Compound; Space group; Case; Method; Remark; Result
rhombohedral Ba₂BiSbO₆; -; +2% (0001) biaxial strain; r2SCAN; doubtful: two programs disagree under PBEsol; "shortest distance from Ba to its first shell of neighbours 2.807 Å; longest distance from Ba to its first shell of neighbours 2.807 Å"
YAg₂Zn₂; I4/mmm; -1.2% (110) biaxial strain; PBEsol; without LO-TO splitting; top optical phonon 251 cm⁻¹
Li₃PSe₄; Pmn2₁; at 6 GPa; r2SCAN; -; lattice constant a 7.684 Å
Ca2Au; Cmce; +1% uniaxial strain along [100]; rMS-RPBEl; -; density of states within about 0.2 eV of the Fermi level 0.759 states/eV per atom